Q: What does PET-OMat-S (machine-learned potential) give for RuGe in Pm3̄m?
A: The B0 is 201 GPa.

Q: What does TPSS give for aluminum phosphide in F4̄3m (constrained to the AlAs lattice)?
A: The B0 is 51 GPa.
In the lab, unstrained AlP (F-43m) shows a bulk modulus of 95 GPa.

Q: What does MACE-MPA-0 (machine-learned potential) give for Pb₄Li₉ in P6₃/mmc?
A: The B0 is 24 GPa.

Task: estimate the MEAM (force field) result for platinum.
Answer: B0 289 GPa
In the lab, it shows a bulk modulus of 278.3 GPa (fcc).